First-principles data

## bare GaAs(111)B-(2×2), neutral Se atom on As's site, lateral cell area of 1.66 nm²
RPBE//r²SCAN+rVV10 results
remark: r2SCAN+rVV10 missed its lab check
segregation energy from the fifth atomic layer to the top atomic layer (a threefold site) (negative if favourable): -0.45 eV